{"formula": "orthorhombic NaLi2In6 intermetallic", "sg": "Immm", "xc": "the RPA on formation and cohesion (on r2SCAN's orbitals)", "RPA cohesive energy [eV/atom]": 2.25}